Simulation summary

- adsorbed AsH3 on amorphous SiO2 at an OH coverage of 4.1 groups per nm², coverage 0.69 per nm², intact: ωB97M-V//r²SCAN+rVV10 (remark: the same calculation in r2SCAN+rVV10 missed its lab check; one small patch, and a learned potential made the glass; the surface is metastable, as it has a lower form) adsorption energy (negative if bound) -0.43 eV
- RuCl2(CO)3 adsorbate on Ru(0001): RPBE//rev-vdW-DF2 (remark: the same calculation in rev-vdW-DF2 missed its lab check; some starts fell apart, so it may be short-lived) adsorption energy (negative if bound) -2.70 eV, formation energy (against Ru(s), CH4(g), H2O(g), HCl(g) and H2(g)) 3.40 eV
- C5Me5H adsorbed on hydroxylated α-Al2O3(0001), with 15.3 bridging OH per nm², coverage 0.73 per nm², intact: ωB97M-V//r²SCAN+rVV10 (remark: not checked against measurements) adsorption energy (negative if bound) -1.09 eV
- AsH3 adsorbed on Si(111), with one CH3 on each top Si atom, coverage 0.87 per nm², intact: RPBE-D3//r²SCAN+rVV10 (remark: not checked against measurements) adsorption energy (negative if bound) -0.16 eV
- HfCp(NMe2)3 adsorbed on bare monoclinic HfO2(-111), coverage 0.76 per nm², intact: RPBE-D3//r²SCAN+rVV10 (remark: not checked against measurements) adsorption energy (negative if bound) -2.21 eV
- H2S adsorbed on β-Si3N4(10-10) with 4.5 NH2 and 4.5 NH per nm², coverage 0.76 per nm², intact: ωB97M-V//r²SCAN+rVV10 (remark: not checked against measurements) adsorption energy (negative if bound) -0.38 eV
- NO + bare rutile TiO2(110) system, coverage 0.87 per nm², intact: r²SCAN+rVV10 (remark: not checked against measurements; depends on the slab's thickness) adsorption energy (negative if bound) -0.55 eV
- HCN on N-terminated ε-TaN(10-11): RPBE//rev-vdW-DF2 (remark: the same calculation in rev-vdW-DF2 missed its lab check) adsorption energy (negative if bound) -2.44 eV, formation energy (against CH4(g), NH3(g) and H2(g)) 0.76 eV
- NH on hydroxylated monoclinic ZrO2(-111) with 4.5 bridging OH per nm², coverage 0.75 per nm², intact: rev-vdW-DF2//r²SCAN+rVV10 (remark: not checked against measurements) adsorption energy (negative if bound) -2.30 eV
- H2S adsorbed on hydroxylated wurtzite ZnO(10-10), with 3.0 terminal OH, 3.0 bridging OH and 3.0 H2O per nm², coverage 0.75 per nm², intact: ωB97M-V//r²SCAN+rVV10 (remark: not checked against measurements; at best metastable, as a reacted form is lower in r2SCAN+rVV10) adsorption energy (negative if bound) -0.34 eV